DFT results

kinetic Monte Carlo on r2SCAN (VASP) gives the oxygen left on a one-atom-thick molybdenum overlayer on the (110) face of tungsten by an exposure of 13.6 L to O2 at 350 K a surface coverage of O atoms of 0.30 ML.

kinetic Monte Carlo on the mean of r2SCAN and BEEF-vdW predicts that the oxygen left on a one-atom-thick platinum overlayer on the (0001) face of ruthenium by an exposure of 1 L to O2 at 450 K has a surface coverage of O atoms of 0.00 ML.